tetragonal Pb2ZrTiO6(100) [perovskite (110)] with an orthorhombic LaScO3(100) overlayer was studied in r2SCAN+rVV10, where its work of separation equals 2.58 J/m² and its interface dipole equals 0.70 eV. cubic AlAs(110) with an orthorhombic Sr2In2O5(100) overlayer was studied in r2SCAN+rVV10, where its work of separation equals 1.98 J/m² and its interface dipole equals -2.86 eV. NaCl-type LiI(110) with a tetragonal Ba3SiO5(112) overlayer was studied in r2SCAN+rVV10, where its work of separation equals 0.60 J/m². Within r2SCAN+rVV10, rhombohedral MoS2(0001) with a cubic PbTiO3(100) overlayer is found to have a work of separation of 0.50 J/m², a shortest distance across of 2.94 Å and an interface dipole of 0.19 eV. P4/mmm MnAl(001) on I41md TaAs(001) was studied in r2SCAN+rVV10, where its work of separation equals 2.57 J/m². Within r2SCAN+rVV10, cubic In2O3(100) with a body-centered cubic Mo(100) overlayer (remark: this method failed a lab check: work of separation) is found to have a work of separation of 2.86 J/m². Within r2SCAN+rVV10, α-V3S(101) with a L12 Ni3Si(110) overlayer is found to have a work of separation of 4.35 J/m², a shortest distance across of 2.09 Å and a contact potential of 0.66 eV. Within r2SCAN+rVV10, sillenite-type Bi12GeO20(100) with a hexagonal BeO(11-20) overlayer is found to have a work of separation of 1.02 J/m² and an interface dipole of 1.87 eV. Within r2SCAN+rVV10, trigonal GeO2(10-11) with a tetragonal Sr4As2O(001) overlayer is found to have a work of separation of 1.32 J/m² and an interface dipole of -1.40 eV. chalcopyrite-type ZnSnSb2(100) with a chalcopyrite CuInTe2(001) overlayer, fit 2 was studied in r2SCAN+rVV10, where its work of separation equals 1.25 J/m² and its interface dipole equals -0.05 eV. Within r2SCAN+rVV10, cubic In2O3(100) with a cubic CoSi(100) overlayer (remark: this method failed a lab check: work of separation) is found to have a work of separation of 1.69 J/m². Within r2SCAN+rVV10, orthorhombic FeSe2(010) with a tetragonal NbP(001) overlayer (remark: this method failed a lab check: work of separation) is found to have a work of separation of 1.21 J/m². two-layer GaNH3F3 was studied in r2SCAN+rVV10, where its work of separation equals 0.441 J/m² and its shear stiffness equals 21.3 GPa/nm. rhombohedral Bi(01-12) with a monoclinic Cu6Sn5(110) overlayer was studied in r2SCAN+rVV10 (remark: the work of separation and contact potential missed their lab checks), where its work of separation equals 0.87 J/m² and its contact potential equals 0.35 eV. Cmc21 Bi2SiO5(100) on P2/c GdTaO4(001) was studied in r2SCAN+rVV10, where its work of separation equals 1.85 J/m². skutterudite IrSb3(110) with a cubic HfRu(110) overlayer was studied in r2SCAN+rVV10 (remark: this method failed a lab check: work of separation), where its work of separation equals 2.83 J/m². Within r2SCAN+rVV10, trirutile-type Bi2MgO6(101) with an orthorhombic Si2N2O(100) overlayer is found to have a work of separation of 3.28 J/m² and an interface dipole of -0.15 eV. cubic GaAs(100) with a tetragonal AlGaAs2(001) [zincblende (100)] overlayer, fit 2 was studied in r2SCAN+rVV10, where its work of separation equals 2.57 J/m². tetragonal NbAs(001) with a B2 YbIn(100) overlayer was studied in r2SCAN+rVV10 (remark: the work of separation and contact potential missed their lab checks), where its work of separation equals 1.07 J/m² and its contact potential equals -0.23 eV. Within r2SCAN+rVV10, P6/mmm TaB2(0001) on I4mm Pb2ZrTiO6(100) [perovskite (110)] (remark: this method failed a lab check: work of separation) is found to have a work of separation of 2.69 J/m². Within r2SCAN+rVV10, an Ag(111)/ReO3(110) stack is found to have a work of separation of 0.49 J/m², a work of adhesion (at most twice the metal's surface energy) of 0.49 J/m², a contact angle of 127 degrees and a spacing of 2.31 Å. Within r2SCAN+rVV10, cubic InAs(110) with a cubic C(110) overlayer is found to have a work of separation of 2.02 J/m² and an interface dipole of 1.68 eV. Within r2SCAN+rVV10, orthorhombic Mg2SiO4(101) with an orthorhombic CoGe2(110) overlayer (remark: this method failed a lab check: work of separation) is found to have a work of separation of 1.24 J/m². Within r2SCAN+rVV10, cubic In2O3(100) with a body-centered cubic W(100) overlayer (remark: this method failed a lab check: work of separation) is found to have a work of separation of 3.09 J/m². Within r2SCAN+rVV10, Cmmm Nb5B6(010) on Pm-3m YAg(100) is found to have a work of separation of 3.08 J/m². tetragonal NbP(001) with a hexagonal Tm(10-11) overlayer was studied in r2SCAN+rVV10 (remark: the work of separation and contact potential missed their lab checks), where its work of separation equals 3.04 J/m² and its contact potential equals -1.25 eV. Within r2SCAN+rVV10, orthorhombic SnS(100) with a NiAs-type RhTe(10-11) overlayer (remark: this method failed a lab check: work of separation) is found to have a work of separation of 0.59 J/m². Within r2SCAN+rVV10, a Pt(001)/NaTaO3(010) stack (remark: this method failed a lab check: a work of adhesion's change between two substrates) is found to have a work of separation of 0.84 J/m², a work of adhesion (at most twice the metal's surface energy) of 0.84 J/m² and a contact angle of 130 degrees. P-43m Cu3VSe4(100) on I-42m Ag2ZnSnS4(001) was studied in r2SCAN+rVV10, where its work of separation equals 0.75 J/m² and its interface dipole equals 0.55 eV. Within r2SCAN+rVV10, orthorhombic Zr2Se(010) with a hcp Er(10-11) overlayer is found to have a work of separation of 2.71 J/m², a shortest distance across of 2.89 Å and a contact potential of -0.48 eV. Within r2SCAN+rVV10, a CuPd(110)/Mo2C(101) stack is found to have a work of separation of 3.32 J/m², a work of adhesion (at most twice the metal's surface energy) of 3.32 J/m² and a contact angle of 46 degrees. cubic Cu3NbS4(110) with a rhombohedral BiFeO3(11-20) overlayer was studied in r2SCAN+rVV10, where its work of separation equals 0.75 J/m² and its interface dipole equals -2.67 eV.